Simulation summary

Calculations on monoclinic terbium calcium oxyborate [Cm, #8] with r2SCAN meta-GGA yield a strongest infrared line of 1257 cm-1, a strongest infrared line's intensity of 3163 km/mol, a total infrared intensity of 13321 km/mol and a highest polar longitudinal frequency of 1363 cm-1.
Calculations on monoclinic Mg3Al2N4 [C2/c, #15] with r2SCAN meta-GGA yield a strongest infrared line of 584 cm-1, a strongest infrared line's intensity of 1721 km/mol, a total infrared intensity of 8678 km/mol and a highest polar longitudinal frequency of 869 cm-1.
Calculations on β-LiAsSe2 with r2SCAN meta-GGA yield a strongest infrared line of 175 cm-1, a strongest infrared line's intensity of 229 km/mol, a total infrared intensity of 1150 km/mol and a highest polar longitudinal frequency of 300 cm-1.
Calculations on BaAg2SiTeSe3 [P1] with r²SCAN+rVV10 and r²SCAN yield a strongest infrared line of 402 cm-1, a strongest infrared line's intensity of 379 km/mol, a total infrared intensity of 1508 km/mol and a highest polar longitudinal frequency of 426 cm-1.
Calculations on rhombohedral CdAl4P4Se [R3m, #160] with r2SCAN meta-GGA yield a strongest infrared line of 429 cm-1, a strongest infrared line's intensity of 2771 km/mol, a total infrared intensity of 4508 km/mol and a highest polar longitudinal frequency of 480 cm-1.
With r²SCAN+rVV10 and r²SCAN, we obtain for tetragonal CuInSiSe4 [I-4, #82] a strongest infrared line of 418 cm-1, a strongest infrared line's intensity of 590 km/mol, a total infrared intensity of 1466 km/mol and a highest polar longitudinal frequency of 432 cm-1.
With r²SCAN+rVV10 and r²SCAN, we obtain for rhombohedral silicon phosphide [R-3m, #166] a strongest infrared line of 485 cm-1, a strongest infrared line's intensity of 365 km/mol, a total infrared intensity of 379 km/mol and a highest polar longitudinal frequency of 508 cm-1.
With r2SCAN meta-GGA, we obtain for monoclinic tungsten(VI) oxide [P21/c, #14] a strongest infrared line of 626 cm-1, a strongest infrared line's intensity of 2169 km/mol, a total infrared intensity of 9126 km/mol and a highest polar longitudinal frequency of 1039 cm-1.
Calculations on orthorhombic Sr2YAlS5 [Cmc21, #36] with r2SCAN meta-GGA yield a strongest infrared line of 210 cm-1, a strongest infrared line's intensity of 469 km/mol, a total infrared intensity of 3810 km/mol and a highest polar longitudinal frequency of 519 cm-1.
With r²SCAN+U, we obtain for rhombohedral Ca2NiTiO6 [R-3, #148] a strongest infrared line of 580 cm-1, a strongest infrared line's intensity of 3857 km/mol, a total infrared intensity of 19167 km/mol and a highest polar longitudinal frequency of 739 cm-1.
Calculations on orthorhombic GdPS [Pnma, #62] with r²SCAN and PBEsol yield a strongest infrared line of 234 cm-1, a strongest infrared line's intensity of 309 km/mol, a total infrared intensity of 1023 km/mol and a highest polar longitudinal frequency of 392 cm-1.
Calculations on tetragonal Zr3Pd4Bi4 [I-42m, #121] with r2SCAN meta-GGA yield a strongest infrared line of 184 cm-1, a strongest infrared line's intensity of 554 km/mol, a total infrared intensity of 1646 km/mol and a highest polar longitudinal frequency of 202 cm-1.
With r2SCAN meta-GGA, we obtain for tetragonal BeCdGe2As4 [I-4, #82] a strongest infrared line of 440 cm-1, a strongest infrared line's intensity of 716 km/mol, a total infrared intensity of 1531 km/mol and a highest polar longitudinal frequency of 473 cm-1.
With r2SCAN meta-GGA, we obtain for Pb2ZrTiO6 [Cm] a strongest infrared line of 210 cm-1, a strongest infrared line's intensity of 2071 km/mol, a total infrared intensity of 14764 km/mol and a highest polar longitudinal frequency of 722 cm-1.
With r2SCAN meta-GGA, we obtain for BaBAsO5 [P3121] a strongest infrared line of 940 cm-1, a strongest infrared line's intensity of 909 km/mol, a total infrared intensity of 5730 km/mol and a highest polar longitudinal frequency of 1120 cm-1.
With r2SCAN meta-GGA, we obtain for cubic TiPtSi [F-43m, #216] a strongest infrared line of 256 cm-1, a strongest infrared line's intensity of 1034 km/mol, a total infrared intensity of 1035 km/mol and a highest polar longitudinal frequency of 295 cm-1.
With r²SCAN+rVV10 and HSE06, we obtain for cubic cesium hexachlororhenate [Fm-3m, #225] a strongest infrared line of 300 cm-1, a strongest infrared line's intensity of 614 km/mol, a total infrared intensity of 843 km/mol and a highest polar longitudinal frequency of 322 cm-1.
With PBEsol+U, we obtain for rhombohedral Ru2O3F3 [R-3, #148] a strongest infrared line of 742 cm-1, a strongest infrared line's intensity of 3298 km/mol, a total infrared intensity of 9740 km/mol and a highest polar longitudinal frequency of 870 cm-1.
With r2SCAN meta-GGA, we obtain for gamma-zinc orthophosphate a strongest infrared line of 1024 cm-1, a strongest infrared line's intensity of 1711 km/mol, a total infrared intensity of 8214 km/mol and a highest polar longitudinal frequency of 1167 cm-1.
Calculations on strontium sulfoapatite (Sr10(PO4)6S) with r2SCAN meta-GGA yield a strongest infrared line of 1007 cm-1, a strongest infrared line's intensity of 6789 km/mol, a total infrared intensity of 23562 km/mol and a highest polar longitudinal frequency of 1112 cm-1.
Calculations on hexagonal zinc telluride [P63mc, #186] with r²SCAN+rVV10 and r²SCAN yield a strongest infrared line of 181 cm-1, a strongest infrared line's intensity of 171 km/mol, a total infrared intensity of 267 km/mol and a highest polar longitudinal frequency of 208 cm-1. Experimentally, ZnTe (zincblende, F-43m) has a zone-centre LO phonon of 205 cm⁻¹ (300 K).
With r²SCAN+U and HSE06, we obtain for double perovskite Y2CoMnO6 a strongest infrared line of 452 cm-1, a strongest infrared line's intensity of 1187 km/mol, a total infrared intensity of 9015 km/mol and a highest polar longitudinal frequency of 686 cm-1.
Calculations on MgScO(BO3) [Pmc21] with r2SCAN meta-GGA yield a strongest infrared line of 1210 cm-1, a strongest infrared line's intensity of 1068 km/mol, a total infrared intensity of 6254 km/mol and a highest polar longitudinal frequency of 1424 cm-1.
With r²SCAN+U and HSE06, we obtain for rhombohedral In2CrVO6 [R3, #146] a strongest infrared line of 464 cm-1, a strongest infrared line's intensity of 3789 km/mol, a total infrared intensity of 8643 km/mol and a highest polar longitudinal frequency of 684 cm-1.